DFT (r2SCAN) predicts that Cs2NbO6V (space group P2_1, #4) has a net magnetic moment μ of 0.00 Bohr magnetons per atom.
DFT (r2SCAN) gives Ga3GeRh4 (space group Im-3m, #229) (remark: the magnetic order is undecided) a net magnetic moment μ of 0.04 Bohr magnetons per atom.
r2SCAN+rVV10 predicts that LuBiO4 (space group I-4m2) has a net magnetic moment μ of 0.00 Bohr magnetons per atom.
r2SCAN+rVV10 predicts that CsO2Sc (space group P6_3/mmc, #194) has a net magnetic moment μ of 0.00 Bohr magnetons per atom.
DFT (r2SCAN) predicts that CaPt3 (space group Pm-3m, #221) has a net magnetic moment μ of 0.00 Bohr magnetons per atom.
DFT (r2SCAN) gives CoGe2Y2 (space group C2/m, #12) a net magnetic moment μ of 0.10 Bohr magnetons per atom.
DFT (r2SCAN) gives CuLuO2 (space group R-3m, #166) a net magnetic moment μ of 0.00 Bohr magnetons per atom.
DFT (r2SCAN) gives AmO (space group Fm-3m) (remark: the magnetic order is undecided) a net magnetic moment μ of 0.00 Bohr magnetons per atom.
r2SCAN+rVV10 predicts that Ge3Re4Se6 (space group Imm2, #44) has a net magnetic moment μ of 0.00 Bohr magnetons per atom.
DFT (r2SCAN) gives Rb2Cu7Te2S4 (space group Cmm2) a net magnetic moment μ of 0.00 Bohr magnetons per atom.
r2SCAN+rVV10 gives rhombohedral CaO4U a net magnetic moment μ of 0.00 Bohr magnetons per atom.
DFT (r2SCAN) gives Lu2Ni2Sc (space group R-3, #148) a net magnetic moment μ of 0.00 Bohr magnetons per atom.
DFT (r2SCAN) predicts that CsNi2P2Zr (space group P-3m1, #164) has a net magnetic moment μ of 0.00 Bohr magnetons per atom.
r2SCAN+U predicts that rock-salt MnO (space group Fm-3m) has a net magnetic moment μ of 0.00 Bohr magnetons per atom.
DFT (PBE) predicts that CsCoSn4 (space group I4/mcm) has a net magnetic moment μ of 0.00 Bohr magnetons per atom.
DFT (r2SCAN) predicts that Sr2TmTaO6 (space group P21/c) (remark: 4f moments left out) has a net magnetic moment μ of 0.00 Bohr magnetons per atom.